First-principles data

Formula; Symmetry; Case; Method; Remark; Result
beta-silicon nitride; -; interstitial C atom, charge 0, spin 1, about Cs symmetry, nucleus: N with 1 C at 1.40 Å, part of the defect and with the most spin; DD-PBE0 on HSE06 geometries; -; "isotropic hyperfine parameter A_iso of ¹⁴N 17.3 MHz; ¹⁴N anisotropic hyperfine constant b (A∥ = a + 2b) -20.4 MHz; CQ(¹⁴N) -1.82 MHz; net spin within the atom's Voronoi cell 1.505 electrons"
wurtzite gallium(III) nitride; P6₃mc, no. 186; Sb-for-N substitution, charge +2, spin 1, about C1 symmetry, nucleus: N with 4 Ga at 1.91 to 1.98 Å, 3.17 Å from the atom with the most spin; HSE06; the ground state is unsure; "isotropic hyperfine parameter A_iso of ¹⁴N 5.80 MHz; ¹⁴N anisotropic hyperfine constant b (A∥ = a + 2b) 2.47 MHz; CQ(¹⁴N) 0.72 MHz; EFG asymmetry parameter η 0.31; net spin within the atom's Voronoi cell 0.093 electrons; Ns↑ − Ns↓ in the atom's PAW sphere 0.005 electrons"
wurtzite aluminum nitride; -; Cl-for-N substitution, charge +1, spin 1/2, about Cs symmetry, nucleus: N with 4 Al at 1.85 to 1.90 Å, 3.21 Å from the atom with the most spin; HSE06; -; "isotropic hyperfine parameter A_iso of ¹⁴N 30.8 MHz; ¹⁴N anisotropic hyperfine constant b (A∥ = a + 2b) 2.33 MHz; CQ(¹⁴N) -0.25 MHz; EFG asymmetry parameter η 0.59; net spin within the atom's Voronoi cell 0.062 electrons; Ns↑ − Ns↓ in the atom's PAW sphere 0.010 electrons"